Simulation summary

Ni<sub>2</sub>Al<sub>3</sub> (P-3m1, trigonal), oxygen atoms inserted at random interstitial positions, 3.0 per 100 lattice sites, begun near sites of Ni, with those atoms pushed between the sites instead / LDA on PBEsol geometries (remark: not fully relaxed) / ΔE per interstitial, started instead from the MLIP-selected site: 0.82 eV / energy change per interstitial when started instead from the DFT-search site: 0.70 eV